Calculated properties

Compound  Symmetry  Case  Theory  Remark  Orientationally averaged effective hole mass (harmonic average) [m0]
MgHf2O5  Cmcm  -  DFT (PBEsol)  doubtful  1.005
Mg2Zn2SSe3  R3m  in the Cd2Zn2SSe3 lattice  optB88-vdW  -  0.404
RbMgAs  P4/nmm  on the lattice of RbMgSb  TASK  doubtful  1.088
SnPt3S8  C2/m  -2.4% (100) biaxial strain  r²SCAN+rVV10  doubtful  1.007